Q: What does PBEsol give for the band of the antisymmetric Si-O stretch of O bonded to two Si and Y (one mode per cell) at the reacting site before the step Y-O-H* + HfCl4 → Y-O-HfCl3* + HCl (earlier: YCp3 binds at O-H and loses Cp as CpH, then H2O replaces the grafted group's Cp with OH, releasing CpH (twice)) on α-cristobalite SiO2(101) with a single-silanol density of 4.9 nm⁻² (supercell cross-section 1.6 nm²) (remark: not checked against measurements; one OH had gained or lost an atom beforehand, which the equation doesn't show)?
A: The surface-normal component of the infrared intensity per cell is 12 km/mol.